DFT results

With DFT-r2SCAN, we obtain for K6NbSbSe8 (R3) an electron effective mass m* of 0.62 mₑ.
With r²SCAN+rVV10, we obtain for a 2D slab of Ga2AlIn3Se4Te2 an electron effective mass m* of 0.22 mₑ.
Calculations on WMo3O12 (P1) with mBJ yield an electron effective mass m* of 1.05 mₑ.
Calculations on WAsBr (P63mc) with r²SCAN+rVV10 yield an electron effective mass m* of 0.50 mₑ.
With r²SCAN+D3(BJ), we obtain for AlGaTe2 (P3m1) an electron effective mass m* of 0.37 mₑ.
With DFT (LDA), we obtain for Th2SiGeO8 (I-4m2) an electron effective mass m* of 0.66 mₑ.
Calculations on GaIn2AlO6 (R3) with DFT-PBE yield an electron effective mass m* of 0.24 mₑ.
Calculations on a 2D slab of Sn3Ge5S4Se4 (Pm) (2 layers) with rev-vdW-DF2 yield an electron effective mass m* of 0.26 mₑ.
Calculations on Mo2ZnCdO8 (P2) with DFT-PBEsol (remark: doubtful) yield an electron effective mass m* of 1.49 mₑ.
With DFT-PBEsol, we obtain for Ga4TeS3Se2 (P1) an electron effective mass m* of 0.17 mₑ.
With DFT-r2SCAN, we obtain for Sn4S5Se3 (R3m) an electron effective mass m* of 0.37 mₑ.
With SCAN, we obtain for TiHfZr2Pb4O12 (Amm2) an electron effective mass m* of 0.32 mₑ.